{"compound": "TaGe", "space_group": "F-43m, no. 216", "method": "optB88-vdW", "density of states within about 0.2 eV of the Fermi energy [states/eV per atom]": 0.829, "mean Fermi speed [10⁵ m/s]": 3.778}
{"compound": "ordered Si0.5Ge0.2Sn0.3", "space_group": "R3m, no. 160", "system": "under 1.5 GPa pressure", "method": "PBEsol", "remark": "doubtful", "density of states within about 0.2 eV of the Fermi energy [states/eV per atom]": 0.139}